| formula | symmetry | system | method | remark | formation energy [eV] |
|---|---|---|---|---|---|
| hexagonal CaMg$_2$ | P6$_3$/mmc, #194 | neutral Mg vacancy ($\mathrm{V_{Mg}}$) (6-fold site), 36-atom host supercell, Mg-rich regime | WC | doubtful: it includes the strain energy of another functional's geometry | 1.21 |
| hcp Rh | P63/mmc | neutral H interstitial, 36-atom cell, from the pure elements | PET-MAD-S 1.6 (machine-learned potential) | - | 0.27 |
| tetragonal Cu$_8$O$_3$S | P$\bar{4}$2m, #111 | neutral O vacancy ($\mathrm{V_{O}}$) (site 2 of 2), vs. pure elements, 24 atoms/cell | DFT-PBEsol | doubtful | 2.39 |
| paraelectric antimony sulfoiodide | - | neutral S vacancy ($\mathrm{V_{S}}$), vs. pure elements, 24 atoms/cell | r2SCAN+rVV10 | doubtful: it includes the strain energy of another functional's geometry | 1.59 |
| monoclinic Ta$_5$NbN$_6$ | Pm, #6 | neutral C interstitial defect ($\mathrm{C_{i}}$), vs. pure elements, 24 atoms/cell | PET-OMat-S (machine-learned potential) | - | 3.03 |
| orthorhombic CuTaO$_3$ | Cmcm, #63 | neutral Cu vacancy ($\mathrm{V_{Cu}}$), vs. pure elements, 30 atoms/cell | DFT-PBEsol | doubtful: it includes the strain energy of another functional's geometry | 0.07 |
| GeSiCSn | P3m1 | neutral Ge vacancy, 36-atom cell, from the pure elements | PBE+D3(BJ) | doubtful: it includes the strain energy of another functional's geometry | 2.12 |
| monoclinic SnGe$_2$SiO$_8$ | C2/m, #12 | neutral O interstitial ($\mathrm{O_{i}}$), vs. pure elements, 36 atoms/cell | SevenNet-l3i5 (machine-learned potential) | - | 2.13 |